Simulation summary

According to r2SCAN, LiYAu2P2 [P-3m1] has a magnetic moment of 0.00 μB per atom.

At the LDA level, Ag2PbBr4 [I4/mmm] (compare: mixture) shows a volume V calculated within the local density approximation (LDA) of 26.28 Å³/atom and a LDA-calculated formation enthalpy ΔH_f at 0 K of -0.457 eV atom⁻¹.

At the r2SCAN level, Lu5Ge3 [P63/mcm] shows a mean atomic volume of 22.8 Å³/atom.

According to r2SCAN, of the electrons alone, at long wavelengths, potassium hexafluorotitanate (K2TiF6) [P-3m1] has an index of refraction of 1.498 and a n_max − n_min of 0.017. Measurements on it find a refractive index of 1.475 (at 589 nm).

At the r2SCAN level, Li2SbO(BO3) [Cc] (remark: without LO-TO splitting) shows an ω_max(Γ) of 1421 cm^-1.

At the HSE06 level, SrPtBr6 [R-3m] shows a calculated electronic band gap of 1.90 eV.

At the r2SCAN level, Cu3TeS2 [P3m1] shows a magnetic moment of 0.00 μB per atom.

According to r2SCAN, Ba2Ag3Ge5 [Ibam] has a magnetic moment of 0.00 μB per atom.